r2SCAN molecular dynamics gives the recoil ejection of Mg from the surface of (100) surface of MgO, initially bare, where 5.7 O per nm² are each replaced by 2 Cl (kick along the outward normal to the Mg atom, which has 6 Mg-Cl bonds to the surface and lies 1.42 Å below the highest atom, 1.41 nm² cell at 0 K, one trajectory after a recoil of 11.52 eV) a force pulling the Mg atom back toward the surface at 5.68 fs of 1.49 eV/Å, a force pulling the Mg atom back toward the surface at 11.53 fs of 1.57 eV/Å, a force pulling the Mg atom back toward the surface at 16.58 fs of 1.51 eV/Å, a force pulling the Mg atom back toward the surface at 22.86 fs of 2.63 eV/Å, a force pulling the Mg atom back toward the surface at 29.65 fs of 3.55 eV/Å and a force pulling the Mg atom back toward the surface at 36.03 fs of 3.08 eV/Å.